PBE0-D3(BJ) on r²SCAN+rVV10 geometries predicts that one Cl2 molecule in methylated silica glass (SiCOH) with three Si atoms per methyl group (simulation cell Si30C10O55H30) (one amorphous cell, at its Si9O9 ring bottleneck, nearest atom 2.11 Å from the center in the gas-free matrix, minimum penetrant–matrix distance Cl–O 2.58 Å) (remark: not checked against measurements; the glass is a bond-switching model; a lower path may be missing) has a barrier to permeation (highest point of the easiest path through the glass, relative to the free gas) of 0.96 eV and a barrier to diffusion (highest point of the easiest path through the glass, relative to the lowest site) of 1.44 eV.

optB88-vdW//r²SCAN+rVV10 gives the reaction [C4H12NSi]* + CoCp(CO)2 → [C4H12NSi]Co(C5H5)(CO)* + CO (CoCp(CO)2 = dicarbonyl(cyclopentadienyl)cobalt) at a full inhibitor layer of bis(dimethylamino)dimethylsilane (bound by SiMe2(NMe2)2 + H* → SiC4H12N* + C2H7N; 0.7 per nm²) on SiOCH, modeled as methylated amorphous SiO2 with 2.8 Si-CH3 and 1.4 OH per nm² (lateral cell area: 1.45 nm²) (remark: not checked against measurements; one patch of a glass that a learned potential made; the slab may have a lower form) a transition-state energy (relative to the separated reactants) of 1.09 eV, an activation barrier (from the adsorbed state) of 1.83 eV, a reaction energy (from the separated reactants to the adsorbed products) of 1.03 eV and a reaction energy (from the separated reactants to the separated products) of 1.06 eV.

HSE06 hybrid DFT predicts that the Σ43 (335)[1-10] symmetric tilt grain boundary in rock-salt MgO (remark: not checked against measurements) has a grain boundary energy of 2.446 J/m².

LAK on r²SCAN geometries predicts that an O atom (bonded to 1 In, 1 Ga and 2 Zn; 3.54 Å from the defect) at interstitial H (charge +1; as a hydroxyl; nearest metals In at 2.6 Å, In at 2.6 Å, Ga at 2.8 Å, Zn at 3.1 Å and In at 3.1 Å) in underdense amorphous InGaZnO4 of density 5.53 g/cm³ (remark: such values missed their lab check; a learned potential made the glass; includes a lasting rearrangement of the glass) has a quadrupole coupling C_Q of ¹⁷O of 2.56 MHz.

HSE06 on r²SCAN geometries gives SiC [F-43m] ([110] tensile deformation with full transverse and shear relaxation) (remark: the same calculation in r2SCAN missed its lab check) an ideal tensile strength (estimated at r2SCAN's peak strain) of 59.3 GPa.

a mean-field microkinetic model on optB88-vdW//rev-vdW-DF2 (worse than guessing on published processes) predicts that thermal atomic layer deposition of PtSi from sequential PtCl2(CO)2 and SiH2I2 pulses on the silicon-terminated PtSi(011) surface (lattice parameters b < a < c) (doses: 10 Pa for 2 s then 100 Pa for 10 s, with 5 s purges) (remark: this model missed its lab check; growth from the precursor alone may be false; the model has no sink for the precursor's carbon, so any that stays limits growth; some by-products' volatility is assumed; saturation is unsure, as dense layers rebuild the surface; no growth of PtSi; that may be false, as this functional puts deposition too far uphill) has a net Pt growth per cycle (300 °C) of 0.040 atoms/nm² and a net Si growth per cycle (300 °C) of 0.020 atoms/nm².

ωB97X-D3(BJ) predicts that gaseous ZrPhCl3⁻ (doublet, anion of: trichloro(phenyl)zirconium) has a zero-point energy of 2.528 eV.

LDA + Kubo-Greenwood on PBEsol geometries gives randomly distributed Si_Ru substitutional defects in RuSi [Pm-3m] (concentration 6% on the ruthenium sublattice, 2.8 per 100 sites overall, frozen ions, orientationally averaged) (remark: not checked against measurements; the extrapolation to zero broadening is over 20% unsure) a residual resistivity of 22.2 μΩ cm and a residual resistivity per defect concentration of 7.8 μΩ cm per % of sites.

HSE06 on r²SCAN+rVV10 geometries predicts that B3 (zinc blende) Al0.75Sc0.25N containing 18.8 at.% substitutional Zn (cation-site basis) and 6.25% compensating V_N (N-site basis) (fully relaxed Al27Sc12Zn9N45 supercell, one special quasi-random structure) (remark: not checked against measurements) has a highest filled level relative to the wurtzite phase's (aligned at the anions) of 0.01 eV and a lowest empty level relative to the wurtzite phase's (aligned at the anions) of -0.39 eV.

PBE0-D3(BJ)/SMD//B3LYP-D4 predicts that the aqueous cleavage of the Si-O bond of Si(CH2NH2)(OH)2-OSiH3 (a cluster model of a low-k film or a silane's monolayer) by HF with H3O⁺ (explicit solvation by 3 extra waters, 1 molar etchant in preassociated form, associative channel) (remark: this method missed its lab check; in ωB97M-V/SMD it lies below a neighboring minimum, so is no barrier from that side) has a Gibbs energy of the second transition state relative to the separated reactants (H transfer, 25 °C) of -57.5 kJ/mol.

ωB97M-V//r²SCAN+rVV10 gives the reaction O-H* + Ta(NMe2)5 → O-Ta(NMe2)4* + HNMe2 (first ligand exchange) on hydroxylated (0001) surface of α-Al2O3 with a bridging OH density of 15.3 nm⁻² (1.37 nm² slab cell) (remark: not checked against measurements; includes a rearrangement after desorption; other bonds change too) a desorption energy of the gaseous product of -0.47 eV.

r2SCAN meta-GGA predicts that Ti on Ag's site in Ag [Fm-3m] has a local moment on the solute of 1.4 μB and a change in the total moment from the defect of 1.9 μB.

r²SCAN+rVV10 gives an isolated slab with 16 metal-atom layers built from bulk P42/nmc Hf0.5Zr0.5O2 in the (112) orientation (hkl relative to a 3.6 Å × 3.6 Å × 5.2 Å cell, alternating Hf and Zr cation planes, unpassivated) (remark: not checked against measurements; it may have no barrier to the lower form; only metastable) an effective coordination number in cation layer 7 (counted from the surface, mean of both faces) of 6.8 and an effective coordination number in cation layer 8 (counted from the surface, mean of both faces) of 6.7.

RPBE ΔSCF on r²SCAN+rVV10 geometries predicts that a surface Ru atom (bonded to 9 Ru, and to C and Ru of the adsorbate; 0.1 Å above the adsorbate-free surface's top heavy atom; one of 2 alike) beside intact adsorbed RuCp2 on pristine ruthenium (0001) substrate (θ = 0.99 nm⁻²) (remark: its lab check passed, but had no case like this; partly dissociated, with a bond stretched by over 18%; at best metastable, as a reacted form is lower) has a core-level Ru 3d5/2 binding energy (from the Fermi level, calibrated to one measured line) of 279.79 eV and a core-level Ru 3d5/2 binding-energy shift (relative to the substrate's own line) of -0.20 eV.

r²SCAN + T-matrix and Boltzmann transport predicts that a Si dopant on a Ga site (SiGa) in zinc-blende GaSb [F-43m] (defect charge +1, concentration 1e20 cm⁻³, carrier-phonon scattering not included) (remark: this method missed its lab check on dopants that give free carriers; the defect's scattering is probably a little low) has a lattice thermal conductivity at 300 K (with only the defect's force-constant change) of 33.3 W/(m K).

DFT-LDA predicts that wurtzite GaN doped with 20.8% Sc on the cation sites (no applied stress, one SQS realization with cell contents Ga38Sc10N48, uniformly poled (one domain)) (remark: not checked against measurements) has an elastic constant C11 of 311 GPa, an elastic constant C12 of 144 GPa, an elastic constant C13 of 122 GPa, an elastic constant C33 of 294 GPa and an elastic constant C44 of 80 GPa.